r2SCAN gives Cu4 Er1 Pd1 [F-43m, no. 216] (remark: 4f moments left out) a net magnetization of 0.0 μB/atom.